Calculated properties

We ran r2SCAN+rVV10 on Ba₅OS₄ [I4] and found that its bulk modulus is 45 GPa. When Se2F [P1] is calculated with DFT-HSE06, the theoretical least direct gap is 1.71 eV and the theoretical band gap with spin-orbit coupling is 1.13 eV. When Cs3La2CeTe6 [C2/m] is calculated with r2SCAN+rVV10, the mean Bader basin volume (Cs) is 41.1 Å³, the mean Bader basin volume (La) is 24.1 Å³, the mean Bader basin volume (Ce) is 23.3 Å³ and the mean Bader basin volume (Te) is 52.5 Å³. When Na₃CdIn₃Br₈ [R3̄m] is calculated with DFT-HSE06, the theoretical band gap is 2.88 eV.